Calculated properties

Compound, Space group, Case, Functional, Remark, Result
β-Si₃N₄, -, "carbon atom occupying a silicon lattice site (C(Si)), charge +1, Cs symmetry, local vibrational mode: the 2nd highest of 2", RPBE at r2SCAN's lattice, -, harmonic frequency 1197 cm⁻¹
a-In–Ga–Zn–O with cation ratio In:Ga:Zn = 10:1:1, -, "O atom (bonded to 3 In and 1 Ga; 2.97 Å from the defect) at an O vacancy (charge 0; the missing O was bonded to 4 In; nearest metals In at 1.7 Å, In at 2.3 Å, In at 2.6 Å, In at 2.7 Å and Ga at 3.4 Å)", r²SCAN, not checked against measurements; a learned potential made the glass; it may ionize in a larger cell; with the core hole its sign may differ, initial-state chemical shift of the O 1s binding energy from its mean in the defect-free film 0.08 eV; defect-induced initial-state shift in the O 1s binding energy of the same atom 0.03 eV
Ruddlesden-Popper phase Ca₄Sn₃O₁₀, -, "P21/c, fully optimized at zero pressure, axes referred to the Ruddlesden-Popper aristotype, a ≤ b", PBEsol on r2SCAN+rVV10 geometries, not checked against measurements; the Ruddlesden-Popper cell can't hold tilts that may lower it, "avg. Ca Born effective charge (BEC, aa component) 2.39 e; average Born effective charge of Ca along the b axis 2.39 e; mean calcium Born dynamical charge along c 2.48 e; avg. Sn Born effective charge (BEC, aa component) 4.23 e; average Born effective charge of Sn along the b axis 4.23 e; mean tin Born dynamical charge along c 3.90 e"
monoclinic As₂Se₃, P2₁/c, "phosphorus atom occupying an arsenic lattice site (P(As)), occupying 4e with 3 Se neighbours at an average 2.42 Å", r2SCAN+rVV10, -, QTAIM charge of the P atom with the defect in the 0 charge state 0.38 e
Si(100)-(2×1):H with one H per dimer atom, -, "reaction Si-H* + butanal → Si-(butanal·H)*, surface cell area 1.18 nm², p = 10 Pa", transition-state theory on HSE06-D3(BJ)//r2SCAN+rVV10, r2SCAN+rVV10 missed its lab check on sticking probabilities, "Arrhenius Ea of the reaction from the adsorbed state at 250 °C 1.15 eV; log10 of the rate constant from the adsorbed state in s⁻¹ at 250 °C 0.5; log kb (base 10, backward reaction, s⁻¹) at 250 °C -11.1; log10 of the probability of reaction per gas-surface collision at 250 °C -13.0"
gas-phase reaction Lu(OEt)3 → LuH(OEt)2 + MeCHO, -, -, transition-state theory on ωB97M-V//PBE0-D3(BJ), not checked against measurements; the saddle lies below the separated products, lg(k∞/s⁻¹) at T = 200 °C -6.4; lg(k∞/s⁻¹) at T = 300 °C -2.0; lg(k∞/s⁻¹) at T = 400 °C 1.1
low-density a-InGaZnO₄ model with ρ = 5.53 g·cm⁻³, -, "O atom (bonded to 1 In, 1 Ga and 1 Zn; 3.73 Å from the defect) at an O vacancy holding one H (charge +1; as H on metal; the missing O was bonded to 3 In and 1 Ga; nearest metals Ga at 1.9 Å, In at 2.3 Å, In at 2.4 Å, In at 2.5 Å and In at 3.0 Å)", HSE06 on r2SCAN geometries, such values missed their lab check; a learned potential made the glass, ¹⁷O QCC (C_Q) 5.72 MHz
"silver cluster containing 4 atoms, supported on tantalum(110)", -, "minimum-energy configuration found, non-reacted with the surface", r2SCAN+rVV10, this method missed its lab check, energy per atom to break the cluster up completely into isolated adatoms on the surface 0.02 eV; dissociation energy for loss of one atom as an isolated adatom 0.04 eV; ΔE per atom relative to bulk metal -0.31 eV; mean adsorption energy per atom relative to free atoms (positive = exothermic) 3.48 eV; splitting energy into 2-atom + 2-atom adsorbed clusters 0.08 eV
reaction Ti(cyclo[CCHCHCHCH])(CH3)2(Cp)* → Ti(CH3)2(Cp)* + cyclo[CCHCHCHCH]* on Al-terminated Al3Ti(110), -, -, r2SCAN+rVV10//rev-vdW-DF2, this method puts whole depositions too far uphill; may include the slab's own magnetism, ΔE_rxn (species adsorbed separately) -0.02 eV
a-In–Ga–Zn–O with cation ratio In:Ga:Zn = 4:1:1, -, "Ga atom (bonded to 4 O; 2.81 Å from the defect) at an O vacancy holding two H (charge 0; as two H on metals; the missing O was bonded to 3 In and 1 Ga; nearest metals In at 2.2 Å, In at 2.2 Å, In at 2.2 Å, Ga at 2.3 Å and In at 3.1 Å)", r²SCAN, such values missed their lab check; a learned potential made the glass, ⁷¹Ga quadrupole coupling C_Q (eQV_zz/h) 12.4 MHz; asymmetry parameter η of the electric field gradient tensor 0.66
hexagonal Ru, P6₃/mmc, intrinsic I1 fault on the (0001) plane, PBEsol on r2SCAN geometries, not checked against measurements, planar fault energy 348 mJ/m²
amorphous Al2O3 with 7.2 OH per nm², -, "full inhibitor layer of iodoethane (bound by EtI + H* → C2H5* + HI), 1.11 nm² cell, 4.5 molecules per nm²", r2SCAN+rVV10, this method missed its lab check on layers' densities and losses; one patch of a glass that a learned potential made; the full layer is unfavourable at 200 °C and 100 Pa; the slab has a lower form, average ΔE of reaction per molecule 0.35 eV; ΔE for re-adding the most weakly bound molecule to the layer 0.39 eV
"Cu (111), bare", -, "reaction [C2H3O2]* + HfCp(NMe2)3 → NMe2* + [C2H3O2]Hf(C5H5)(NMe2)2* (HfCp(NMe2)3 = (cyclopentadienyl)tris(dimethylamido)hafnium) at a full inhibitor layer of acetic acid (bound by AcOH → C2H3O2* + ½ H2; 6.7 per nm²), less one molecule per cell,, cell footprint 1.48 nm²", rev-vdW-DF2//r2SCAN+rVV10, not checked against measurements; other bonds change too, "reaction energy with the products still adsorbed, referenced to the separated reactants -0.13 eV"
uncharged aqueous species [TaO(C₆H₄NO₂)(OH)₂(H₂O)], -, "distorted octahedral, singlet, ligand bound by 1 carboxyl O and 1 ring N; ligand, in any protonation state: picolinate", B3LYP-D4/C-PCM with no outer waters, -, O–H bond length for the most positively charged H 0.971 Å; zero-point vibrational energy (ZPVE) 385.9 kJ/mol; CN of Ta 6
gas-phase reaction RuF3 + H2 → RuHF2 + HF, -, -, ωB97M-V//PBE0-D3(BJ), not checked against measurements; oxidative addition wasn't searched, "ΔH^‡ at 298 K for one step, referenced to isolated reactants 43.4 kJ/mol; Gibbs free energy of activation at 298 K and 1 bar (one step, relative to separated reactants) 78 kJ/mol; Gibbs free energy of activation at 500 K and 1 bar (one step, relative to separated reactants) 103 kJ/mol; Gibbs free energy of activation at 700 K and 1 bar (one step, relative to separated reactants) 128 kJ/mol"
"trisilylamine adsorbed on Si0.5Ge0.5(100)-(2×1), with one Cl on each dimer atom", -, "coverage 0.82 per nm², reacted: split into Si3NH8Cl (with Cl from the surface, unbound) and H (on Ge), 1 Si-H bond opened", rev-vdW-DF2//r2SCAN+rVV10, not checked against measurements; one random arrangement of the alloy; other products may be lower, reactive adsorption energy from the gas (negative if exothermic) -0.75 eV
the reaction chd* → cyclo[CH2CHCHCHCHCH]* + H* on Si-terminated TiSi(210) (axes b < c < a), -, "chd: 1,3-cyclohexadiene", harmonic transition-state theory on RPBE//rev-vdW-DF2, "the reactant is unbound in this method, so this means little", decadic logarithm of the forward rate coefficient in s⁻¹ at 200 °C 5.9; decadic logarithm of the forward rate coefficient in s⁻¹ at 300 °C 7.0; decadic logarithm of the forward rate coefficient in s⁻¹ at 400 °C 7.9
"aqueous cleavage of the In-O bond of In(OH)2(H2O)-OSn(OH)3 (a cluster model of an oxide of In, Ga, Zn or Sn, such as IGZO or ITO) by HF with H3O⁺", -, "3 extra explicit H2O, [preassociated etchant] = 1 M, via initial coordination of the entering group to the metal", ωB97M-V/SMD//B3LYP-D4, "this method missed its lab check; the metal has fewer neighbors than in many solids, so may react far more easily than its film; the metal may hold too few waters; ωB97M-V's barriers on metals are below measured ones; forms with a further bridge, which can be much lower, were left out", "effective activation Gibbs energy at 25 °C (maximum rise above the lowest preceding minimum, reactants included) 57.0 kJ/mol; decadic logarithm of the Eyring–Polanyi rate per bond in s⁻¹ at 25 °C with the pre-formed etchant complex at 1 mol dm⁻³ 2.8"
"bare Ru(0001) vs. amorphous Si₃N₄, NH₂ and NH densities 4.3 and 4.3 nm⁻²", -, "initial uptake of bis(ethylcyclopentadienyl)ruthenium after the inhibitor (dimethylamino)trimethylsilane (100 Pa; a layer with a one-molecule gap in each cell wherever it stays), precursor gas at 10 Pa", transition-state theory on r2SCAN+rVV10 (no better than guessing on published processes), "this method missed its lab check on sticking probabilities; first steps on ideal surfaces, not a film's selectivity; one patch of a glass that a learned potential made; the slab has a lower form; this approach missed its lab check on selectivity; uptake on Ru(0001) may be too high; uptake on Si3N4 is rough", log10 of the Ru(0001)/Si₃N₄ uptake rate ratio at 150 °C 24.2; log10 of the Ru(0001)/Si₃N₄ uptake rate ratio at 250 °C 20.6; log10 of the Ru(0001)/Si₃N₄ uptake rate ratio at 350 °C 18.1
dissociative electron capture by gaseous SnH₂Br₂ to give SnH₂Br⁻ and atomic bromine, -, -, CCSD(T)//ωB97X-D3(BJ), not checked against measurements, "Eth (thermochemical, 0 K) 0.67 eV"
Si-Ge bond oxidation in an aqueous medium with HO₂⁻ as the oxidant (SiGe represented by a Si(GeH₃)₂F-GeH₃ cluster), -, "1 M etchant, +3 explicit H2O, multi-step oxidation", ωB97M-V/SMD//B3LYP-D4, this method missed its lab check, "ΔGRC relative to isolated reactants (T = 25 °C) 16.7 kJ/mol; Gibbs free energy of the intermediate (adduct) relative to the separated reactants at 25 °C -30.7 kJ/mol; free energy of the second transition state (formation of the Ge-O bond, cleavage of the Si-Ge and O-O bonds and hydrogen transfer) with respect to the isolated reactants at 25 °C 1.3 kJ/mol; relative free energy of the product complex (PC) at 25 °C, with the sum of the isolated reactants set to zero -454.2 kJ/mol"
(CH₃)₃CN on the Al-terminated (110) surface of Al₃Ta, -, -, rev-vdW-DF2, -, Bader net charge Q_ads -1.56 e; change in work function due to adsorption of one adsorbate per 1.4 nm² -0.29 eV; highest harmonic wavenumber of the adsorbate 3005 cm⁻¹
"Pt (111), bare", -, "tetrakis(dimethylamido)hafnium adsorbed on a full inhibitor layer of (dimethylamino)trimethylsilane (bound by SiMe3(NMe2) → SiC5H14N* + ½ H2; 1.8 per nm²), cell footprint 1.67 nm²", transition-state theory on r2SCAN+rVV10, not checked against measurements; with estimated vibrations, "Arrhenius activation energy Ea,des for desorption of the intact molecule, T = 250 °C 0.68 eV; base-10 logarithm of the Arrhenius A factor for non-dissociative desorption in s⁻¹ at 250 °C 19.1; log10[k_des,mol (s⁻¹)] at 150 °C 11.0; log10[k_des,mol (s⁻¹)] at 250 °C 12.6"
lone Co atom on a substrate-free pristine 1T-SnS₂ single layer, -, activated state for permeation through the membrane, r2SCAN+rVV10, -, E_def of the sheet 3.57 eV
loss of F⁻ from SnF(NH₂)₂ on gas-phase electron attachment to leave neutral Sn(NH₂)₂, -, -, CCSD(T)//ωB97X-D3(BJ), not checked against measurements, "Eth (thermochemical, 0 K) -0.22 eV"
Mo((CH3)3CN)(N(CH3)2)2 adsorbed on Mo(111), -, -, rev-vdW-DF2, this method missed its lab check, "formation energy ΔEf with respect to solid molybdenum and gaseous CH₄, NH₃ and H₂ 2.65 eV"
amorphous In-Zn oxide (In:Zn = 2:1), -, "O atom (bonded to 3 In and 1 Zn; 3.29 Å from the defect) at an O vacancy holding one H (charge -1; as H on metal; the missing O was bonded to 3 In and 1 Zn; nearest metals Zn at 1.8 Å, In at 1.8 Å, In at 2.2 Å, Zn at 2.9 Å and In at 3.2 Å)", r²SCAN, "not checked against measurements; a learned potential made the glass; it may ionize in a larger cell; metals trap two of the electrons, and in HSE06 such forms are almost never as stable as charge +1; without the cell's charged background, about 0.2 eV higher per unit of positive charge; with the core hole its sign may differ", initial-state chemical shift of the O 1s binding energy from its mean in the defect-free film 0.23 eV; defect-induced initial-state shift in the O 1s binding energy of the same atom -0.04 eV
reaction CoCp(CO)2* → Co(cyclo[CCHCHCHCH])(CO)2* + H* on Si-terminated CoSi2(111) precovered with 1.3 Co(Cp) per nm², -, 1.49 nm² of surface per periodic cell, RPBE//rev-vdW-DF2, -, reverse activation barrier from the separately adsorbed products 0.90 eV; apparent activation energy relative to the gas-phase reactant 1.48 eV
dissociation of adsorbed AlH(CH₃)₂ into adsorbed AlH(CH₃) and CH₃ on Al-terminated θ-CuAl₂(001) with 2.2 preadsorbed acetylacetonate ligands per nm², -, "1.83 nm² cell, acac: acetylacetonate", r2SCAN+rVV10//rev-vdW-DF2, "the same calculation in rev-vdW-DF2 missed its lab check on clean surfaces' barriers; the surface itself rearranges; the layer rearranges into a higher form than its reference, and a lower one may exist; the layer has a lower arrangement that the search missed; counts from the reactant's rearranged layer", reverse activation barrier from the separately adsorbed products 0.55 eV
AlN(0001) surface with three quarters of its outermost Al atoms capped by OH and the remainder by H₂O, -, "etch step *Al + *OH + HBr(g) → *Al-Br + H2O(g) (HBr turning OH into H2O), computational cell spanning 1.00 nm² in the surface plane", r2SCAN+rVV10, "other bonds change too; the polar slab has an unscreened field; the surface is metastable, as it has a lower form", "zero-point vibrational energy (ZPVE) correction to the reaction energy, with reactants and products at infinite separation 0.05 eV"
pair of neutral As and Zr atoms in vacuum, -, "zero of energy at infinitely separated atoms, lowest electronic state obtained", scalar-relativistic CCSD(T), not checked against measurements, energy relative to the separated atoms at R = 1.5 Å 18.74 eV; energy relative to the separated atoms at R = 1.6 Å 11.15 eV; energy relative to the separated atoms at R = 1.8 Å 2.195 eV; energy relative to the separated atoms at R = 2 Å -1.741 eV; energy relative to the separated atoms at R = 2.2 Å -3.018 eV
hexagonal SiC, P6₃mc, "(0001) double Shockley stacking fault (6,2), 4H polytype, Zhdanov notation read towards the Si face", LDA on r2SCAN geometries, -, "potential energy offset for electrons across the fault, cation-face side minus anion-face side -0.251 eV"